Formula & System & Method & Remark & Binding energy E$_{b}$ of the zirconium 3d5/2 level with respect to the vacuum level of the surface without adsorbates (calibrated to one measured line) [eV] \\
\hline
pristine monoclinic ZrO$_{2}$($\bar{1}$11) & surface Zr atom (bonded to 6 O, and to O of the adsorbate; 1.4 Å below the adsorbate-free surface's top heavy atom) beside intact adsorbed MoO2Cl2, 0.75 nm⁻² coverage & r²SCAN ΔSCF on r²SCAN+rVV10 geometries & its lab check passed, but had no case like this; its calibration, in a metal, may not carry over; at best metastable, as a reacted form is lower; less sure for a transition metal in a compound & 186.66 \\